Crystal  Symmetry  Case  Functional  Remark  Electron affinity [eV]
Sn$_2$Te$_5$(100)  C2/m, No. 12  5.8 Å slab  PBEsol  -  3.67
Ca$_2$WO$_5$(001)  C2, No. 5  21.5 Å slab  BEEF-vdW  -  2.06
MgLu$_2$TiO$_6$(11$\bar{2}$0)  R$\bar{3}$, No. 148  10.9 Å slab  r2SCAN  -  2.69
Sn$_3$ZnO$_4$  Amm2, No. 38  atomically thin sheet, 1-layer  r2SCAN  doubtful  2.22
ordered K$_{0.5}$Na$_{0.5}$TlO(010)  Cm, No. 8  5.3 Å slab  PBEsol  -  2.60
KNaZnSe$_2$(001)  C2/c, No. 15  8.1 Å slab  r2SCAN+D3(BJ)  -  2.33
SrWO$_4$(010)  Cmc2$_1$, No. 36  14.5 Å slab  optB88-vdW  -  4.60
MgZrN$_2$(001)  Pnma, No. 62  11.1 Å slab  PBEsol  -  2.01
Na$_2$HgSnSe$_4$(100)  I$\bar{4}$, No. 82  13.5 Å slab  TM  -  4.04
AgPb$_2$ClBr$_4$(100)  C2/m, No. 12  11.9 Å slab  HSE06  -  4.07
Hg3ZnTe4  I-42m  (100) surface, 6.4 Å film  HSE06  doubtful: the cells may differ in a second way, such as a distortion that only some of them made, so their differences needn't come from the stated change  4.05
ordered Mg$_{0.2}$Hg$_{0.8}$Se$_{0.2}$Te$_{0.8}$(100)  Imm2, No. 44  6.8 Å slab  HSE06  -  3.87